WC run on Sc2PtSn, (110) surface slab, around 9 Å in thickness, indices relative to the ordered structure's axes finished: density of electronic states g(E) within roughly 0.2 eV on either side of the Fermi level = 0.442 states/eV per atom
r2SCAN+rVV10 run on Mo2VSe2Te4 [P3m1] finished: maximum local spin moment = 1.261 μB
DFT-PBEsol run on SrCuNiP2 [I-4m2], Zn atom occupying a Ni lattice site (ZnNi), substituted fraction x = 1/5 finished: density of electronic states g(E) within roughly 0.4 eV on either side of the Fermi level = 0.288 states/eV per atom
DFT-PBEsol run on CaMn2NP, (100) surface slab, around 7 Å in thickness, indices relative to the ordered structure's axes finished: density of electronic states g(E) within roughly 0.2 eV on either side of the Fermi level = 0.648 states/eV per atom, spin polarisation of the electronic states near the Fermi level = -2.40 %, maximum local spin moment = 1.920 μB